Simulation summary

With PET-OMAD-S (machine-learned potential), we obtain for orthorhombic Pb3ZnSn2Te6 [Amm2, no. 38] a lowest Γ-point phonon frequency excluding acoustic modes (imaginary reported as negative) of -79.33 cm^-1.
With rVV10, we obtain for monoclinic BiSb3Se6 [Pm, no. 6] a lowest Γ-point phonon frequency excluding acoustic modes (imaginary reported as negative) of 41.17 cm^-1.
With r2SCAN+D3(BJ), we obtain for K4H2ClBr [P2/m] a lowest Γ-point phonon frequency excluding acoustic modes (imaginary reported as negative) of 56.43 cm^-1, a mean electronic dielectric constant ε_∞ of 2.480 and an orientationally averaged refractive index in the long-wavelength limit of 1.575.
Calculations on orthorhombic Nb2ZnGa5 [Cmmm, no. 65] with PET-MAD-S 1.6 (machine-learned potential) yield a lowest Γ-point phonon frequency excluding acoustic modes (imaginary reported as negative) of 75.01 cm^-1.